Simulation summary

Si(001)-(2×1) slab with the remaining surface sites passivated by hydrogen, band of the antisymmetric deformation of SnH3 bonded to Ge (2 modes per cell) at the reacting site after the step SnH4(g) → SnH3* + H* (at the two atoms of one dimer (bare Ge and bare Ge)), 2.4 nm² supercell | DFT (PBEsol) (remark: not checked against measurements; the product may have lower forms; rough, from few k-points) | infrared intensity per cell, sum of the two in-plane polarizations: 120 km/mol